First-principles data

According to PBE, MgZnO2 (space group P4/mmm) has an energy relative to the C2/m ordering of 0.276 meV per atom.

At the r²SCAN+rVV10 level, ordered Sc0.5In0.5N (space group P-1) (remark: doubtful: it includes the strain energy of another functional's geometry) shows an energy relative to the C2/m ordering of 0.832 meV per atom.

At the PBE level, ordered Sc0.2Ga0.4Al0.4N (space group Cm) shows an energy relative to the C2/m ordering of -2.907 meV per atom.

According to PET-MAD-S 1.6+D3(BJ) (machine-learned potential), ordered Hf0.75Zr0.25Se2 (space group C2/m) (P-3m1 ordered phase) has an energy relative to the C2/m ordering of -0.257 meV per atom.

According to LDA, Pb4AsTe2Br (space group P-1) (P-1 ordered phase) (remark: doubtful: it includes the strain energy of another functional's geometry) has an energy relative to the C2/m ordering of 0.332 meV per atom.

According to LDA, YScN2 (space group Cm) (remark: doubtful: it includes the strain energy of another functional's geometry) has an energy relative to the C2/m ordering of -5.123 meV per atom.

According to PBE, Ti2CN (space group C2/m) (R-3m order) (remark: doubtful: it includes the strain energy of another functional's geometry) has an energy relative to the C2/m ordering of 1.234 meV per atom.

According to SevenNet-0 (machine-learned potential), Zr2CN (space group Pmmm) has an energy relative to the C2/m ordering of 6.791 meV per atom.

According to SevenNet-0 (machine-learned potential), ordered Hf0.5Ti0.5N (space group C2/m) (R-3m ordered phase) has an energy relative to the C2/m ordering of 13.39 meV per atom.

According to PBE, Sr2HfZrO6 (space group Pmma) has an energy relative to the C2/m ordering of 0.303 meV per atom.

According to LDA, ordered Sn0.5Ge0.5Te (space group C2/m) (R-3m ordered phase) (remark: doubtful: it includes the strain energy of another functional's geometry) has an energy relative to the C2/m ordering of -15.40 meV per atom.

At the PET-OMAD-S (machine-learned potential) level, LaYN2 (space group R-3m) shows an energy relative to the C2/m ordering of -15.12 meV per atom.